formula & symmetry & system & theory & remark & result \\
\hline
Si3H8(ads) → SiH3SiH2SiH2(ads) + H(ads) on Si-terminated CoSi2(111), acac-precovered at 3.4 nm⁻² & - & 1.49 nm² cell, acac: acetylacetonate & harmonic transition-state theory on rev-vdW-DF2 & this method missed its lab check on clean surfaces' barriers; the layer has a lower arrangement that the search missed & log10 k_fwd (s⁻¹) at 200 °C -2.5; log10 k_fwd (s⁻¹) at 300 °C -0.1; log10 k_fwd (s⁻¹) at 400 °C 1.6; log10(reaction probability per collision from the gas) at 300 °C, site blocking by the layer ignored -13.8 \\
wurtzite GaN & - & hydrogen–iron complex (H_i–Fe_Ga), spin-polarized, total moment 5 μB at charge state +1 and 4 μB at charge state 0, not the lowest-energy structure but a metastable one at charge state +1 & DFT (r2SCAN) & this method missed its lab check & charge-state transition level (+/0) referenced to the VBM 0.67 eV; charge-state transition level (+/0) under the CBM 1.69 eV \\
bare WC(0001), ending in W & - & ordered monolayer of the carboxylic acid C19H38O2 (R-COOH → RCOO* + ½ H2, R = octadecyl), coverage 4.55 molecules nm⁻², 1 per surface cell & rev-vdW-DF2 & this kind of calculation missed its lab check; such changes were mostly too negative; a carboxylate has bent over, and binds through its carbon too & change in work function after coating (Δφ) -0.61 eV \\
beta-Si3N4 & - & titanium–carbon complex (Ti_Si–C_Si), most favourable atomic arrangement for each defect charge & hybrid DFT (HSE06) & its two charges lie on unlike sites or axes; not checked against measurements & charge-state transition level (+/0) referenced to the VBM 0.74 eV; pressure coefficient of the (+1/0) transition level relative to the valence band maximum -42 meV/GPa; pressure coefficient of EC − ε(+1/0) 56 meV/GPa \\
the reaction Al(C2H5)2(Cp)* → Al(C2H5)(Cp)* + C2H5* on Al-terminated Ni2Al3(10-11) & - & - & rev-vdW-DF2 & this method puts whole depositions too far uphill; an adsorbate's ring lies on the surface, and has nearly left its metal & surface reaction energy ΔE, each adsorbate in its own cell -0.50 eV \\
aqueous conversion of [RuO(SO4)(H2O)4] (octahedral, triplet, ligand bound by 1 sulfuryl O) to [RuO(SO4)(H2O)3] (octahedral, triplet, ligand bound by 2 sulfuryl O) & - & balanced by liquid water; ligand, in any protonation state: sulfate & LC-ωPBE-D3(BJ)/SMD//B3LYP-D4 with no outer waters & not checked against measurements & ΔG⦵ at 25 °C 9.6 kJ/mol \\
substitutional Ti (Si site) at the (111) twin boundary of NiSi in the MnP structure & - & 2.63 solute atoms/nm² & PBEsol + Landauer transport & the same calculation in r2SCAN missed its lab check on pure metals' clean boundaries; the solute changed the boundary's structure; may not be converged & segregation-induced change in GB specific resistance 0.46 fΩ m²; area-specific resistance 1.93 fΩ m²; mean probability of electron backscattering at the interface 54.6 %; ballistic Landauer conductance per unit area 0.2822 ×10¹⁵ S/m² \\
polar Pca2₁ HfO2 with anion-site N at 3.12% and charge-compensating O vacancies at 1.56% of the O sites & - & (111) film at 0% biaxial strain (Hf32O61N2 cell), uniform switching through the Pbcm phase, oxygen moving across the cation layers & r²SCAN+rVV10 & - & saddle-point volume per cation site 32.81 Å^3; theoretical electronic band gap (at the transition state) 3.1 eV \\
restructured fluorinated hexagonal-La2O3(0001) slab with F, after exchanging 2.5 O per nm² for 2 F each & - & removal of one surface atom as LaF3(g), periodic surface cell, 1.20 nm² in area & r²SCAN+rVV10 & not checked against measurements; a rebuilt layer, which a real surface needn't reach; an upper bound & energy required for removal at the least strongly held site found, any ligands being taken from the surface 5.26 eV \\
NbSi2 & P6222, hexagonal & hydrogen trapped by the niobium vacancy, H with 2 Si and 1 Nb neighbors & RPBE on rescaled r²SCAN geometries & not checked against measurements & ZPE-uncorrected E_bind(H_i–vacancy) with attraction taken as positive 0.47 eV; trapping energy of interstitial hydrogen at the vacancy (positive if trapping is favourable, including r2SCAN zero-point energy) 0.49 eV \\
elementary step CH3OH* → CH3O* + H* on CO-covered Ru(0001) with 9.8 preadsorbed CO per nm² & - & slab area 1.02 × 10⁻¹⁴ cm² per cell & rev-vdW-DF2 & the barrier may be too high, as the path starts above the reactants' lowest state & r(O···H) of the scissile bond in the transition structure 1.35 Å; TS imaginary mode frequency with a frozen slab (absolute value) 1145 cm^-1; net atomic Bader charges summed over the adsorbate in the transition state -0.15 e; ΔE_ZPE‡ for the forward reaction -0.22 eV \\
the aqueous cleavage of the Ge-O bond of Ge(OH)3-OGe(OH)3 (a cluster model of GeO2) by HF2⁻ & - & 4 further explicit waters, etchant at 1 mol/L, associative path & ωB97M-V/SMD//B3LYP-D4 & this method missed its lab check & Gibbs free energy of the reactant complex relative to the separated reactants at 25 °C 8.0 kJ/mol; ΔG‡(TS1) vs. separated reactants (Ge–F formation, 25 °C) 23.1 kJ/mol; Gibbs free energy of the first intermediate (adduct) relative to the separated reactants at 25 °C 3.1 kJ/mol; free energy of intermediate 2 (an adduct) with respect to the isolated reactants at 25 °C 7.0 kJ/mol; G(TS3, Ge-O breaking) − ΣG(isolated reactants) at 25 °C 16.1 kJ/mol; relative Gibbs energy of the post-reaction complex (25 °C, separated reactants as zero) -24.9 kJ/mol \\